Calculated properties

According to DFT (PBEsol), Sb incorporated on the Bi sublattice in Sc4ZrNi2Bi [Fmmm] (substitution level 1/4) has a DOS within ~0.4 eV of E_F of 1.102 states/eV per atom.
At the PBEsol+SOC level, fcc Cu shows a DOS within ~0.4 eV of E_F of 0.299 states/eV per atom.